With r²SCAN, we obtain for Tl on Pb's site in Pb2CrO5 (C2/m) a total Huang-Rhys (HR) factor of the defect centre of 20.3 and an acceptor-related photoluminescence bandwidth (room temperature) of 0.52 eV.
Calculations on a nitrogen dopant on an oxygen site (N_O) in CsTaV2O8 (P21/m) with r²SCAN yield a total Huang-Rhys (HR) factor of the defect centre of 15.7 and an acceptor-related photoluminescence bandwidth (room temperature) of 0.64 eV.